InAlSe2 [Cc] by HSE06 => calculated bandgap energy 1.12 eV